With PBE0-D3(BJ), we obtain for the gas-phase reaction Sb(CF3)3 → Sb(CF3)2 + CF3 a r(Sb-C), leaving ligand, reactant geometry of 2.224 Å, a total Wiberg-Mayer bond index to the leaving ligand of 0.84, a relaxed stretching force constant of the bond being broken of 182 N/m, a q_Bader(leaving ligand) in the reactant of -0.39 e and a De to unrelaxed fragments of 234 kJ/mol.

Calculations on the gas-phase reaction Sb(CF3)Cl2 → SbCl2 + CF3 with PBE0-D3(BJ) yield a r(Sb-C), leaving ligand, reactant geometry of 2.233 Å, a total Wiberg-Mayer bond index to the leaving ligand of 0.79, a relaxed stretching force constant of the bond being broken of 178 N/m, a q_Bader(leaving ligand) in the reactant of -0.41 e and a De to unrelaxed fragments of 224 kJ/mol.